{"formula": "CdNiC2O6", "sg": "R-3", "xc": "r²SCAN", "volume per atom [Å3/atom]": 10.1}
{"formula": "In2Ga2ZnCuO8", "sg": "Pm", "xc": "HSE", "maximum atom-resolved spin moment [Bohr magnetons]": 0.775}
{"formula": "Hf3Ir5", "sg": "Pbam", "xc": "GGA-PBEsol", "remark": "doubtful: the average over energy may be far from the value at the Fermi level itself, and can even change the other way", "density of electronic states g(E) within roughly 0.4 eV on either side of the Fermi level [states/eV per atom]": 0.427}
{"formula": "VCrB2", "sg": "C2/m", "xc": "DFT-LDA", "density of electronic states g(E) within roughly 0.4 eV on either side of the Fermi level [states/eV per atom]": 0.566}
{"formula": "Al2ZrTaN4", "sg": "P2/m", "xc": "r²SCAN", "ρ_calc [g/cm3]": 8.065, "mean distance to the closest neighbouring atom [angstrom]": 2.084, "a [angstrom]": 5.124, "b lattice parameter [angstrom]": 2.955, "c lattice constant [angstrom]": 5.472, "lattice parameter β (conventional cell) [deg]": 108.2}
{"formula": "Ba2AuS2Br", "sg": "R-3m", "xc": "HSE", "calculated Eg [eV]": 3.45}
{"formula": "BeCdSnO4", "sg": "P-421m", "xc": "mTASK", "calculated Eg [eV]": 1.85}
{"formula": "Zr2Co3NiSi4", "sg": "P-4m2", "xc": "GGA-PBEsol", "volume per atom [Å3/atom]": 13.2}